1. HfPt2S2Se4 (C2/m, #12): HSE06+D3(BJ) (remark: without LO-TO splitting) highest zone-center phonon 334 cm⁻¹
2. InAl4P5 (Imm2, #44), +4.5% shear strain between [100] and [001]: PBEsol (remark: without LO-TO splitting) highest zone-center phonon 446 cm⁻¹
3. AlGa3N3As (Cm, #8): SevenNet-l3i5 (machine-learned potential) (remark: without LO-TO splitting) highest zone-center phonon 573 cm⁻¹
4. Ba2Co2RhAuB4 (C222, #21): PBEsol (remark: without LO-TO splitting) highest zone-center phonon 712 cm⁻¹
5. LaZnGa2 (P4/mmm, #123): HSE06 (remark: without LO-TO splitting) highest zone-center phonon 170 cm⁻¹
6. Hg6S3SeTe2 (C2/m, #12): PET-OMat-S (machine-learned potential) (remark: without LO-TO splitting) highest zone-center phonon 206 cm⁻¹
7. GaAl3As4 (I-42m, #121): PET-OMAD-S (machine-learned potential) (remark: without LO-TO splitting) highest zone-center phonon 362 cm⁻¹
8. ScNi4Ga (Cmmm): HSE03 (remark: without LO-TO splitting) highest zone-center phonon 357 cm⁻¹
9. BeCd3Se2Te2 (Pmm2, #25): HSE06 (remark: without LO-TO splitting) highest zone-center phonon 445 cm⁻¹
10. VNiSi (Imma, #74): PBEsol (remark: without LO-TO splitting) highest zone-center phonon 587 cm⁻¹
11. Nb3TiC4 (Cmmm, #65): HSE06 (remark: without LO-TO splitting) highest zone-center phonon 723 cm⁻¹
12. Pt2Mo-type MoNi2, -3% biaxial strain in the (001) plane: PET-OMAD-S (machine-learned potential) (remark: without LO-TO splitting) highest zone-center phonon 281 cm⁻¹
13. BaZn2MgSi2O8 (P-3, #147): HSE06 (remark: without LO-TO splitting) highest zone-center phonon 973 cm⁻¹
14. CuAl2-type Ta2Ni, +2% biaxial strain in the (100) plane: PBEsol (remark: without LO-TO splitting) highest zone-center phonon 316 cm⁻¹
15. TiZrPtS6 (P3m1, #156): rVV10 (remark: without LO-TO splitting) highest zone-center phonon 347 cm⁻¹
16. Pb4PBiO (I4mm): r2SCAN (remark: without LO-TO splitting) highest zone-center phonon 326 cm⁻¹
17. InGa3P3As (R3m, #160): HSE06 (remark: without LO-TO splitting) highest zone-center phonon 374 cm⁻¹
18. Zr6GaZn (P-6m2, #187): PET-OMat-S (machine-learned potential) (remark: without LO-TO splitting) highest zone-center phonon 205 cm⁻¹
19. Cu2Co (P-3m1, #164): PBEsol (remark: without LO-TO splitting) highest zone-center phonon 276 cm⁻¹
20. CdZrZn2 (P4/mmm, #123), on the lattice of MgZrZn2: SOGGA (remark: without LO-TO splitting) highest zone-center phonon 204 cm⁻¹
21. BaCaPt2N2 (P-4m2, #115): PET-MAD-S 1.6 (machine-learned potential) (remark: without LO-TO splitting) highest zone-center phonon 789 cm⁻¹
22. CaCd2La (Fm-3m): PET-OMAD-S (machine-learned potential) (remark: without LO-TO splitting) highest zone-center phonon 152 cm⁻¹
23. Cu2NiSnO4 (P2/m): PBEsol (remark: without LO-TO splitting) highest zone-center phonon 673 cm⁻¹
24. HfTi3N2 (Imma, #74): MACE-MPA-0 (machine-learned potential) (remark: without LO-TO splitting) highest zone-center phonon 600 cm⁻¹
25. Ba2LaBiO6 (C2/m), -4.5% uniaxial strain along [010]: HSE06 (remark: without LO-TO splitting) highest zone-center phonon 686 cm⁻¹
26. TlPbTeI (R3m, #160): r2SCAN (remark: without LO-TO splitting) highest zone-center phonon 109 cm⁻¹
27. NbSSe (P3m1): rVV10 (remark: without LO-TO splitting) highest zone-center phonon 362 cm⁻¹
28. SiTe2 (Ibam, #72), +1.5% biaxial strain in the (001) plane: LDA (remark: without LO-TO splitting) highest zone-center phonon 400 cm⁻¹
29. Cs2CoS2F (P-3m1, #164): HSE06 (remark: without LO-TO splitting) highest zone-center phonon 356 cm⁻¹
30. L12 TiPd3 (Pm-3m, #221), -1.5% biaxial strain in the (111) plane: PBEsol (remark: without LO-TO splitting) highest zone-center phonon 243 cm⁻¹
31. Zn2CdHgS3Se (Pm, #6): Stillinger-Weber (force field) (remark: without LO-TO splitting) highest zone-center phonon 436 cm⁻¹
32. AlZn3 (R-3m, #166), +1.5% biaxial strain in the (0001) plane: PBEsol (remark: without LO-TO splitting) highest zone-center phonon 269 cm⁻¹